Ag2GeTe2Se (Cmc21) by r2SCAN+rVV10 => distance to the next valence band 0.15 eV
Ba2Ta6O21Se2 (C2/m) by r2SCAN => distance to the next valence band 0.02 eV
Tl2ThBr6 (P21/c) by r2SCAN+rVV10 => distance to the next valence band 0.00 eV
CdMgLi2As2 (P-4m2) by r2SCAN => distance to the next valence band 0.00 eV
C19H14N2 (P-1) by r2SCAN+rVV10 => distance to the next valence band 0.13 eV
CrCe3N6 (Cmc21) by r2SCAN => distance to the next valence band 0.00 eV
UK2GeO6 (P42/m) by r2SCAN => distance to the next valence band 0.00 eV
SrYAgTe3 (P21/m) by r2SCAN+rVV10 => distance to the next valence band 0.07 eV
Hf2Y2O5Se2 (I4/mmm) by r2SCAN => distance to the next valence band 0.00 eV
WK3OS3Cl (Pca21) by r2SCAN+rVV10 => distance to the next valence band 0.00 eV
Cu2B2Se3S (C2) by r2SCAN => distance to the next valence band 0.27 eV
RePbO4Cl (C2/m) by r2SCAN+rVV10 => distance to the next valence band 0.17 eV
KGaBr6 (P1) by r2SCAN+rVV10 => distance to the next valence band 0.01 eV
C13H18N4O2S (P-1) by r2SCAN+rVV10 => distance to the next valence band 0.07 eV
GaCl2F (Pnna) by r2SCAN+rVV10 => distance to the next valence band 0.00 eV
RbLiBe2Br6 (R-3) by r2SCAN+rVV10 => distance to the next valence band 0.00 eV
Al4CdS7 (Pmn21) by r2SCAN+rVV10 => distance to the next valence band 0.00 eV
C20H24N4O6 (P-1) by r2SCAN+rVV10 => distance to the next valence band 0.00 eV
K3La2YS6 (C2/m) by r2SCAN+rVV10 => distance to the next valence band 0.00 eV
AsS (P212121) by r2SCAN+rVV10 => distance to the next valence band 0.00 eV
C5H11Cl2O3V (P-1) by r2SCAN+rVV10 => distance to the next valence band 0.00 eV
C3H2Cl3N3 (P21/c) by r2SCAN+rVV10 => distance to the next valence band 0.00 eV
C20H32Cl9In3P4 (P1) by r2SCAN+rVV10 => distance to the next valence band 0.05 eV
C6H4N2S3 (Cc) by r2SCAN+rVV10 => distance to the next valence band 0.00 eV
La2TeO6 (P321) by r2SCAN => distance to the next valence band 0.00 eV
SnCa4Se5 (C2/m) by r2SCAN+rVV10 => distance to the next valence band 0.83 eV
Ti4CaN6 (Cmcm) by r2SCAN => distance to the next valence band 0.01 eV
C31H26N2O4S2 (P1) by r2SCAN+rVV10 => distance to the next valence band 0.13 eV
VK3O3Se (P21/m) by r2SCAN => distance to the next valence band 0.00 eV
K4SeS (R-3m) by r2SCAN+rVV10 => distance to the next valence band 0.00 eV
Al2CaS4 (Fddd) by r2SCAN => distance to the next valence band 0.00 eV
NaPtRhO4 (Imma) by r2SCAN => distance to the next valence band 0.00 eV